Crystal & Case & Theory & Remark & Ga 2p3/2 binding energy (referenced to the vacuum level of the adsorbate-free surface, calibrated to one measured line) [eV] \\
\hline
OH-terminated β-Ga$_2$O$_3$(010) with 5.8 terminal and 5.8 bridging hydroxyls per nm² & surface Ga atom (bonded to 4 O, and to O of the adsorbate; 1.9 Å below the adsorbate-free surface's top heavy atom) beside the adsorbed product of the step OH* + MeSO3H → O3SMe* + H2O, coverage 0.73 per nm² & HSE06 ΔSCF on r²SCAN+rVV10 geometries & its lab check passed, but had no case like this; its calibration, in a metal, may not carry over; the product may have lower forms & 1123.18 \\
pristine GaN(10$\bar{1}$0) & surface Ga atom (bonded to H and 3 N; 0.1 Å above the adsorbate-free surface's top heavy atom) beside reacted SiH3(NiPr2) (split into C6H16NSi (on Ga and N) and H (on Ga)), coverage 1.01 per nm² & r²SCAN ΔSCF on r²SCAN+rVV10 geometries & its lab check passed, but had no case like this; its calibration, in a metal, may not carry over; other products may be lower & 1122.04 \\